DFT results

[MACE-MPA-0 (machine-learned potential)] Sr4ZnCdBi4 (space group Cm), +3.6% biaxial strain in the (001) plane, other dimensions held: E(ε) − E(0) = 18.68 meV/atom, mean in-plane stress σ_∥ (positive = tensile) = 2.194 GPa
[PET-MAD-S 1.6 (machine-learned potential)] Al2In3P4Sb (space group R3m): K_0 = 64 GPa
[vdW-DF2] MnCdZnO3 (space group P-3m1), on the lattice of MgCdZnO3: magnetic moment = 0.82 μB/atom
[r²SCAN] Ru3SnTi2 (space group P-3m1): hole conductivity effective mass (directional harmonic mean) = 0.295 m0
[r²SCAN] YAu3B2 (space group P6/mmm): out-of-plane (c-axis) ρλ product = 6.979 10⁻¹⁶ Ω m²
[GGA-PBEsol] HfKO3 (space group C2/m): K_0 = 110 GPa
[LDA (VWN)] IrTe2Tl (space group P-3m1): density of states within about 0.2 eV of the Fermi energy = 0.306 states/eV per atom, average Fermi velocity = 4.301 10⁵ m/s
[rev-vdW-DF2] BaS3Sn (space group C2/m): average electron effective mass = 0.78 m0